Computed values

We ran r²SCAN+rVV10 on PCl3 adsorbed on α-cristobalite SiO2(101) with 4.9 single silanols per nm² (coverage 0.61 per nm², intact) and found that its shortest hydrogen bond donated by surface O-H groups, H···Cl distance is 2.42 Å and its largest adsorption-induced change in P-Cl bond length is 0.035 Å.
When hexafluoroacetylacetone (enol) adsorbed on hydroxylated α-Al2O3(0001), with 15.3 bridging OH per nm² (coverage 0.73 per nm², intact) is calculated with r²SCAN+rVV10 (remark: at best metastable, as a reacted form is lower in r2SCAN+rVV10), the smallest H-acceptor separation among surface-donated O-H···O hydrogen bonds is 2.03 Å and the largest adsorption-induced change in C-F bond length is 0.010 Å.